crystal & space group & experiment & theory & remark & enthalpy of formation [eV/atom] \\
\hline
AgBiSe$_{2}$ (silver bismuth diselenide) & R3m & AgBiSe2 (P-3m1): formation enthalpy -94.1 kJ/mol (298 K, EMF) & RPA@r2SCAN & doubtful: it includes the strain energy of another functional's geometry & -0.1 \\
CdZn$_{3}$S$_{3}$Se & Pmm2 & - & LDA & doubtful: it includes the strain energy of another functional's geometry & -0.8 \\
Cs3ClBr2 & P-3m1 & - & PBEsol & - & -1.9 \\
Mg5ZnSSe5 & R3 & - & HSE06 & - & -1.3 \\
Cs$_{2}$Li$_{2}$ZrSe$_{4}$ & C222 & - & GAM & - & -1.1 \\
YNi$_{4}$Si$_{6}$ & I$\bar{4}$2m & - & vdW-DF-cx & doubtful: it includes the strain energy of another functional's geometry & -0.5 \\
SrMg$_{2}$Ni & Cmcm & - & r2SCAN & - & -0.1 \\
Ba$_{2}$OsCoO$_{6}$ & Fm$\bar{3}$m & - & PBEsol & not the ground state & -1.9 \\
HfRhIn5 & P4/mmm & - & PBEsol & - & -0.2 \\
Co$_{4}$AsP$_{3}$S$_{4}$ & Cm & - & r2SCAN & - & -0.6 \\
SrSbAsO$_{6}$ & P$\bar{3}$1m & - & LDA & doubtful: it includes the strain energy of another functional's geometry & -2.0 \\
CsCdCoH$_{6}$ & P312 & - & PBEsol & - & -0.1 \\
LaMoO4 & C2/c & - & vdW-DF2 & doubtful: it includes the strain energy of another functional's geometry & -3.0 \\
CuCd2GaS4 & I-42m & - & PBEsol & - & -0.6 \\
Mg$_{2}$GdCu & I4/mmm & - & PBEsol & - & 0.1 \\
Al$_{3}$B$_{3}$N$_{5}$As & Cm & - & PET-MAD-S 1.6 (machine-learned potential) & doubtful: it includes the strain energy of another functional's geometry & -0.7 \\